Simulation summary

compound  symmetry  theory  E_f [eV atom⁻¹]
LaBe2Si2  I4/mmm  GGA-PBE  -0.36
Mg3Zr  #164  r²SCAN  0.01
SbPO4  #15  r²SCAN  -1.90
PbICl  #164  r2SCAN+rVV10  -1.05